DFT results

an interstitial H atom near the interface of a SiO₂ layer on Si(110) (0.3 Å into Si from interface 1, 1 Si bonds at q = +1, 1 Si bonds at q = -1) was studied in HSE06 hybrid DFT (remark: one site in one model; one charge is only metastable; its rebonding leaves an atom further out short of a bond; this method missed its lab check; includes rebonding), where its vertical level above valence band of Si (charge 0 to +1) equals 0.07 eV, its relaxation energy after the vertical transition (charge 0 to +1) equals 1.22 eV and its mass-weighted displacement ΔQ between the charge states (+1/0) equals 6.8 amu^½ Å.